Computed values

Within DFT (PBE), an isolated sheet of germanium selenide is found to have an ionization potential of 4.28 eV.